DFT results

compound, space group, theory, remark, calculated band gap [eV]
MnAg7F12, "P-1, No. 2", hybrid DFT (HSE06), -, 0.39
Ac2TbCs3Se6, "C2/m, No. 12", r2SCAN+rVV10, 4f levels left out, 2.50
In5GaS6, P21/m, hybrid DFT (HSE06), -, 1.61
Cs4RbK3Cl8, R-3m, hybrid DFT (HSE06), -, 6.31
Na3LaNd2Se6, C2/m, hybrid DFT (HSE06), 4f levels left out, 2.61
CrGd2N2H2, "I4/mmm, No. 139", hybrid DFT (HSE06), -, 0.00
MgIr3(SO4)6, R3, hybrid DFT (HSE06), -, 0.59
pyrochlore Sn2Er2O7, -, hybrid DFT (HSE06), 4f levels left out, 4.52
AlHg2TlBr4, "P1, No. 1", r2SCAN+rVV10, -, 2.35
Ga6Ta10N, "P-31m, No. 162", DFT (r2SCAN), -, 0.00
TiBi2O5, "C2/c, No. 15", hybrid DFT (HSE06), -, 4.07
MgUB2O7, Pbcm, DFT (r2SCAN), -, 2.60